First-principles data

According to r2SCAN, an N vacancy with added 2 F near the interface of Si3N4 on the polar faces of Al0.25Ga0.75N (1.2 Å into the amorphous Si3N4 from interface 1, the metal face, (0001), of Al0.25Ga0.75N against Si3N4) (remark: one site in one model; not checked against measurements) has a binding energy (positive if bound) relative to 2 separate atoms of interstitial F 4.7 Å into the amorphous Si3N4 (Fermi level at the VBM of Al0.25Ga0.75N) of 5.61 eV, a binding energy (positive if bound) relative to 2 separate atoms of interstitial F 4.7 Å into the amorphous Si3N4 (Fermi level at mid-gap of Al0.25Ga0.75N) of 3.55 eV and a binding energy (positive if bound) relative to 2 separate atoms of interstitial F 4.7 Å into the amorphous Si3N4 (Fermi level at the CBM of Al0.25Ga0.75N) of -0.25 eV.